RPBE run on TaN (P6̄m2), WC prototype, tensile loading in the [0001] direction at a fixed negative pressure of magnitude 2 GPa, other stresses relaxed, stress and strain referenced to the hydrostatic state finished: σ_true (tension, ε = 1%) = 6.99 GPa, σ_true (tension, ε = 2.5%) = 16.9 GPa, σ_true (tension, ε = 5%) = 31.8 GPa, σ_true (tension, ε = 7.5%) = 45.1 GPa, σ_true (tension, ε = 10%) = 56.8 GPa, σ_true (tension, ε = 12.5%) = 67.0 GPa
RPBE run on Al₃Sc (Pm3̄m), L12-ordered, fully relaxed [111] tensile test finished: σ_true (tension, ε = 15%) = 12.9 GPa, σ_true (tension, ε = 17.5%) = 13.3 GPa, σ_true (tension, ε = 20%) = 13.5 GPa, σ_true (tension, ε = 22.5%) = 13.5 GPa, σ_true (tension, ε = 25%) = 13.6 GPa, σ_true (tension, ε = 27.5%) = 13.6 GPa
PBEsol run on C (Fd3̄m), relaxed [111] tensile loading at a fixed hydrostatic pressure of 8 GPa, with the pressurized crystal as the stress and strain reference finished: σ_true (tension, ε = 13.7%) = 97.2 GPa, σ_true (tension, ε = 15%) = 96.2 GPa
PBEsol run on Si (Fd-3m), under a constant hydrostatic tension of 2 GPa, in tension along [111], other stresses relaxed, stress and strain counted from the hydrostatic state finished: σ_true (tension, ε = 1%) = 1.67 GPa, σ_true (tension, ε = 2.5%) = 4.11 GPa, σ_true (tension, ε = 5%) = 7.91 GPa, σ_true (tension, ε = 7.5%) = 11.3 GPa, σ_true (tension, ε = 10%) = 14.1 GPa, σ_true (tension, ε = 12.5%) = 16.3 GPa
PBEsol run on GaN (P6₃mc), wurtzite-type, uniaxial deformation normal to (101̄0) without Poisson relaxation finished: σ_true (tension, ε = 16.4%) = 35.9 GPa, σ_true (tension, ε = 18%) = 35.4 GPa, σ_true (tension, ε = 21%) = 28.4 GPa
r2SCAN run on CdTe (F-43m), in tension along [100], other stresses relaxed (remark: past the first instability in r2SCAN) finished: σ_true (tension, ε = 32.5%) = 11.5 GPa, σ_true (tension, ε = 35%) = 12.2 GPa, σ_true (tension, ε = 37.5%) = 12.8 GPa, σ_true (tension, ε = 40%) = 13.2 GPa, σ_true (tension, ε = 42.5%) = 13.4 GPa, σ_true (tension, ε = 45%) = 13.3 GPa
r2SCAN run on Cu (Fm3̄m), stretched along [100], otherwise unconstrained (remark: past the first instability in r2SCAN) finished: σ_true (tension, ε = 25%) = 24.7 GPa, σ_true (tension, ε = 25.6%) = 25.0 GPa, σ_true (tension, ε = 26.2%) = 25.2 GPa, σ_true (tension, ε = 27.5%) = 25.9 GPa, σ_true (tension, ε = 30%) = 26.8 GPa, σ_true (tension, ε = 32.5%) = 27.5 GPa
PBEsol run on W (Im-3m), in tension along [210], other stresses relaxed finished: σ_true (tension, ε = 1%) = 4.04 GPa, σ_true (tension, ε = 2.5%) = 9.80 GPa, σ_true (tension, ε = 5%) = 18.1 GPa, σ_true (tension, ε = 7.5%) = 25.0 GPa, σ_true (tension, ε = 10%) = 29.2 GPa, σ_true (tension, ε = 11.2%) = 30.1 GPa